r2SCAN meta-GGA gives SrZnO2 [#33] a splitting of the top two valence bands of 0.00 eV.